First-principles data

According to WC, tetragonal CsKCd2As2 (P4mm, #99) has an E_form of -0.49 eV per atom. According to HSE06 hybrid DFT, trigonal InGa2Al3As6 (P3m1, #156) has an E_form of -0.51 eV per atom. According to DFT (PBEsol), monoclinic Pb2CaSnTe4 (P2/m, #10) has an E_form of -0.66 eV per atom. According to BLYP, hexagonal Ti4ZnInN2 (P-6m2, #187) (remark: doubtful: it includes the strain energy of another functional's geometry) has an E_form of -1.00 eV per atom. At the DFT-LDA level, CrB-type vanadium monoboride (remark: doubtful: it includes the strain energy of another functional's geometry) shows an E_form of -0.90 eV per atom. Experimentally, it has a formation enthalpy of -0.71768 eV/atom (298 K). According to r2SCAN-L, FeRhF6 (R-3) (remark: doubtful: it includes the strain energy of another functional's geometry) has an E_form of -2.02 eV per atom. At the DFT (PBEsol) level, NaLuAs2O7 (C2) shows an E_form of -2.00 eV per atom. According to DFT (PBEsol), tetragonal Pb2MgS2Se (I4/mmm, #139) has an E_form of -0.77 eV per atom. At the HSE06 hybrid DFT level, tetragonal HfRu2In (P4/mmm, #123) shows an E_form of -0.61 eV per atom. At the r2SCAN+D3(BJ) level, P2Se (P21/m) shows an E_form of -0.01 eV per atom. According to MS2, hexagonal Ni2Si3 (P6_3/mmc, #194) has an E_form of -0.25 eV per atom. According to r2SCAN meta-GGA, NiPt3Cu8 (P-3m1) has an E_form of -0.09 eV per atom. At the r2SCAN meta-GGA level, tetragonal Lu4Si3GeS4 (I-42m, #121) shows an E_form of -1.41 eV per atom. According to DFT (PBEsol), tetragonal RbNaZnO2 (I4mm, #107) has an E_form of -1.22 eV per atom. According to MACE-MPA-0 (machine-learned potential), orthorhombic AgAl5 (Pmmm, #47) has an E_form of 0.00 eV per atom. At the r2SCAN meta-GGA level, hexagonal Y3PtAl3Si2 (P-62m, #189) shows an E_form of -0.96 eV per atom. According to DFT (PBEsol), trigonal CdZn2S2Se (P3m1, #156) has an E_form of -0.68 eV per atom. According to PET-OMat-S (machine-learned potential), cubic TiWMoIr (F-43m, #216) has an E_form of -0.33 eV per atom. At the r2SCAN+SOC level, cubic YLu3Al4 (Im-3m, #229) shows an E_form of -0.43 eV per atom. At the DFT (PBEsol) level, rhombohedral FeAsF6 (R-3, #148) (remark: not the ground state) shows an E_form of -2.03 eV per atom. According to HSE06 hybrid DFT, monoclinic Mn3BiI3 (Pm, #6) (remark: not the ground state; doubtful: it relaxed to a cell whose proportions differ from the given one's by over 8%) has an E_form of -0.57 eV per atom. According to r2SCAN-L, cubic Co3PtSi8 (Pm-3m, #221) has an E_form of -0.32 eV per atom. At the r2SCAN meta-GGA level, rhombohedral BiGaF6 (R-3, #148) shows an E_form of -2.72 eV per atom. At the RPA@PBEsol level, MnSc2O (R3m) (remark: doubtful: it includes the strain energy of another functional's geometry) shows an E_form of -1.45 eV per atom.